Calculated properties

Q: What does DFT-r2SCAN give for Zr<sub>5</sub>Au<sub>3</sub> (space group P4/mmm, tetragonal)?
A: The formation energy from the elements is -0.47 eV/atom.

Task: estimate the rev-vdW-DF2 result for Hf<sub>2</sub>ZrSnS<sub>8</sub> (space group P-1, triclinic) (P-1-ordered).
Answer: formation energy from the elements -1.39 eV/atom

Task: estimate the rVV10 result for Ag<sub>2</sub>Se<sub>3</sub> (space group R-3m, rhombohedral).
Answer: formation energy from the elements 0.06 eV/atom

Task: estimate the DFT (LDA) result for Pt<sub>16</sub>BiAs (space group C2/m, monoclinic) (remark: doubtful: it includes the strain energy of another functional's geometry).
Answer: formation energy from the elements 0.03 eV/atom

Task: estimate the DFT-r2SCAN result for TiWAs<sub>2</sub> (space group Pmc2<sub>1</sub>, orthorhombic).
Answer: formation energy from the elements -0.53 eV/atom

Q: What does DFT-HSE06 give for AlZr5C6 (space group C2/m) (remark: doubtful: it includes the strain energy of another functional's geometry)?
A: The formation energy from the elements is -0.64 eV/atom.

Task: estimate the DFT-r2SCAN result for Lu<sub>2</sub>IrCrO<sub>8</sub> (space group Cmmm, orthorhombic).
Answer: formation energy from the elements -2.28 eV/atom

Task: estimate the LDA+SOC result for ordered Cs<sub>0.5</sub>K<sub>0.5</sub>CaP (space group P4mm, tetragonal).
Answer: formation energy from the elements -0.86 eV/atom